When ZrHgAg$_{2}$Te$_{4}$ [I$\bar{4}$2m] is calculated with r²SCAN (remark: without LO-TO splitting), the highest optical phonon frequency at Γ is 215 cm-1.
When stannite GaZn$_{2}$CuSe$_{4}$ is calculated with evGW0@r2SCAN, the calculated bandgap is 1.58 eV.
We ran r²SCAN on GaMg$_{2}$AgSe$_{4}$ [I$\bar{4}$2m] and found that its density ρ is 4.409 g/cm^3, its mean nearest-neighbour (NN) spacing is 2.485 Å, its a-axis length is 6.005 Å, its unit cell dimension c is 11.32 Å and its mean bond length between the Mg site and its 4 nearest neighbours is 2.566 Å.
When ZrTeS$_{4}$ [P2/m] is calculated with r2SCAN+D3(BJ), the density ρ is 4.054 g/cm^3, the mean nearest-neighbour (NN) spacing is 2.586 Å, the a-axis length is 5.825 Å, the lattice constant b is 3.721 Å, the unit cell dimension c is 6.558 Å and the lattice parameter β (conventional cell) is 90.51 °.
We ran r²SCAN on double perovskite LuBa$_{2}$SbO$_{6}$ and found that its lowest zone-centre optic mode frequency (negative when imaginary) is 70.84 cm-1, its direction-averaged optical dielectric constant is 4.025, its orientationally averaged refractive index in the long-wavelength limit is 2.006 and its refractive index difference n$_{e}$ − n$_{o}$ is 0.000.
When Si$_{6}$GeCSn$_{4}$ [C2] ((001)-plane biaxial strain: +2.4%, cell clamped out of plane) is calculated with r²SCAN, the DOS near E$_{F}$ (about ±0.4 eV) is 0.111 states/eV per atom, the ΔE vs. the undeformed cell is 13.72 meV atom⁻¹ and the average in-plane stress (tensile positive) is 3.832 GPa.
We ran GGA-PBEsol on cadmium selenide (CdSe) [P6$_{3}$/mmc] and found that its DOS near E$_{F}$ (about ±0.2 eV) is 0.053 states/eV per atom.
When CdLiRbTe$_{2}$ [I$\bar{4}$m2] is calculated with PBEsol+D3(BJ), the calculated min. direct gap is 1.346 eV.
When Bi$_{3}$S$_{3}$Se$_{2}$ [I4/mmm] is calculated with SCAN+rVV10, the DOS near E$_{F}$ (about ±0.4 eV) is 0.477 states/eV per atom.
We ran HISS on aluminium monoxide (AlO) [I4/mmm] and found that its volume is 12.6 A^3/atom.
We ran HSE on Sc3N2 [P-3m1] (+1.5% biaxial strain in the (0001) plane, other dimensions held) and found that its DOS near E$_{F}$ (about ±0.2 eV) is 0.265 states/eV per atom, its ΔE vs. the undeformed cell is 7.613 meV atom⁻¹ and its average in-plane stress (tensile positive) is 5.594 GPa.
When Y4Bi3Sb [Cmmm] is calculated with r2SCAN+SOC, the formation energy per atom is -1.20 eV atom⁻¹.
When Hf$_{2}$GeN [P6$_{3}$/mmc] (-1.2% (0001) biaxial strain) is calculated with GGA-PBEsol, the volume is 14.7 A^3/atom.
When Mo$_{3}$Ta$_{2}$W [Cmm2] is calculated with SevenNet-l3i5 (machine-learned potential), the formation energy per atom is -0.09 eV atom⁻¹.
When dimolybdenum nitride (Mo$_{2}$N) [R$\bar{3}$m] (2 GPa) is calculated with r²SCAN, the a-axis length is 2.874 Å, the unit cell dimension c is 14.95 Å, the density ρ is 9.592 g/cm^3, the mean nearest-neighbour (NN) spacing is 2.141 Å, the shortest N–X distance (X in the first shell) is 2.141 Å and the longest N–neighbour distance in the first coordination sphere is 2.141 Å. Experiment gives Mo2N (fcc, Fm-3m) at ambient pressure a density of 9.46 g/cm³.
We ran GGA-PBEsol on SbCoF$_{6}$ [R$\bar{3}$] and found that its DOS near E$_{F}$ (about ±0.2 eV) is 0.989 states/eV per atom, its spin polarization near E$_{F}$ is -84.54 % and its largest atomic spin magnetic moment is 2.561 μ_B.